Computed values

SrSi₄O₉ [P6̄c2] by HSE → calculated smallest direct band-gap energy Eg,dir 6.58 eV
Al5O6 [P21/m] by r²SCAN → density 3.23 g/cm3, energy of cohesion 6.01 eV per atom, total DOS at the Fermi energy 0.072 per eV per atom
IrTi₃O [Cmcm], (130) surface plane by r²SCAN → workfunction 4.05 eV
Y4Pt9Al24 [P-1] by r²SCAN → net magnetization 0.00 Bohr magnetons per atom
Ta₃C₂ [P6₃mc] by r²SCAN → volume 12.8 Å³ per atom
Al₃CuNi₂ [P3̄m1] by r²SCAN → volume 12.1 Å³ per atom
ZrYAs₂ [R3̄m] by r²SCAN → electron-phonon resistivity at 300 K 26.9 μΩ cm
Zn₂CdNi₃Mg₆Sb₃Te₆ [P3m1] by r²SCAN+rVV10 → density 5.98 g/cm3, energy relative to the most stable decomposition products 46 meV/atom, energy of cohesion 3.20 eV per atom, total DOS at the Fermi energy 0.17 per eV per atom
Cu₃Ni₂Y [P6/mmm] by r²SCAN → enthalpy of formation -0.24 eV per atom
BaLaPd4GeSi3 [P4/mmm] by r²SCAN, harmonic → lowest optical phonon frequency ω_opt(Γ) in r2SCAN (< 0 if imaginary) 71 cm^-1, highest Γ-point phonon frequency without LO-TO splitting (r2SCAN) 345 cm^-1, DFT (r2SCAN) frequency of the lowest-lying period-doubling lattice mode (imaginary taken as negative) 14 cm^-1, largest-magnitude imaginary frequency in the r2SCAN phonon spectrum (shown as negative, 0 if none) 0 cm^-1, highest frequency in the r²SCAN phonon dispersion 345 cm^-1, average phonon frequency (r2SCAN) 153 cm^-1
Mg7Zn3O10 [Pmmm] by r²SCAN → density 4.64 g/cm3, energy relative to the most stable decomposition products 31 meV/atom, energy of cohesion 4.78 eV per atom
InTi₂N [P6₃/mmc] by r²SCAN → net magnetization 0.00 Bohr magnetons per atom